Computed values

formula	space group	case	method	remark	D(E) averaged from about 0.4 eV below to about 0.4 eV above EF [states/eV per atom]
Ti₅HfN₆	P2/m	substitutional Pb impurity at the Ti site (Pb_Ti) (site 3 of 3), 20% Pb doping	r²SCAN	-	0.350
ZrOs2	P63/mmc	neutral Zr-on-Os antisite (6-fold site), 36-atom cell	GGA-PBE	-	0.958
WC-type WN	-	-	GGA-PBE	-	0.504
BiAu₂In	P6̄m2	substitutional Ag impurity at the In site (Ag_In), 25% Ag doping	GGA-PBEsol	-	0.350
Co₃Ti₃GeSi₂	P6̄2m	substitutional As impurity at the Si site (As_Si), 25% As doping	GGA-PBE	-	0.731
Hf₂SiAs₃	P4̄m2	-	GGA-PBEsol	-	0.285
HfMoC	P3m1	neutral Hf vacancy, 27-atom cell	GGA-PBE	doubtful: the average over energy may be far from the value at the Fermi level itself, and can even change the other way	0.621
SrCa	P4/mmm	-	r²SCAN	-	1.160